{"compound": "CaLaAlO4", "space_group": "I4mm, #107", "method": "MPB, on r2SCAN with the gap of HSE06", "minimum wavelength for anomalous GVD in a waveguide [nm]": 553}
{"compound": "Ca3Al2O6", "space_group": "I4/mmm, #139", "method": "r2SCAN+rVV10 with independent particles and HSE06's gap, where absorption reaches 1 per μm", "remark": "by direct transitions alone, 1.17 eV above the indirect gap", "photon energy at α = 1 × 10⁴ cm⁻¹ [eV]": 5.43}
{"compound": "Cu2CdSnTe2Se2", "space_group": "Fmm2, #42", "method": "HSE06 hybrid DFT", "atomic volume [Å³ per atom]": 27.6}
{"compound": "Ta11W5", "space_group": "Pm", "method": "r2SCAN+rVV10, for the best-conducting or the mean polarisation", "remark": "above a zero of ε1 at 1.88 eV that is too damped to count", "lowest plasmon excitation energy (polarization-averaged or polarized along the best-conducting direction) [eV]": 23.52}